Simulation summary

Ca4 Ge1 Ni4 Si3 (space group R3), +3% biaxial strain in the (0001) plane / HSE06 hybrid DFT / calculated E_g: 0.0 eV
Ag1 Cu1 Ga2 O4 (space group P-6m2) / GW (G0W0@PBE) / calculated E_g: 1.2 eV
Au2 Co1 Ni3 Sn8 (space group Pm), on the lattice of CoPd3Au2Sn8 / HSE06 hybrid DFT / calculated E_g: 0.0 eV
Al1 In3 N6 Sc2 (space group P3m1) / AK13 / calculated E_g: 1.7 eV
Co1 Ti6 W5 (space group Immm) / DFT (PBEsol) / calculated E_g: 0.0 eV
Fe1 Mn1 Ni3 (space group Cmcm), at 2.5 GPa / r2SCAN meta-GGA / calculated E_g: 0.0 eV
Cd2 Hg1 S2 Se1 (space group R3m) / SCAN0 / calculated E_g: 1.7 eV
C4H7I2NS2 (space group Cc) / HSE06 hybrid DFT / calculated E_g: 3.2 eV
ordered InBr1.5I1.5 (space group P-6), at 3 GPa / HSE06+D3(BJ) / calculated E_g: 2.4 eV
Co5 Mn1 Tl6 (space group Cmmm), +2% biaxial strain in the (001) plane, other dimensions held / DFT (PBEsol) / calculated E_g: 0.0 eV
Au1 Bi1 Eu1 (space group P6_3/mmc) / HSE06 hybrid DFT / calculated E_g: 0.0 eV
Cr1 F6 Ga1 (space group R-3) / RS-DDH / calculated E_g: 7.4 eV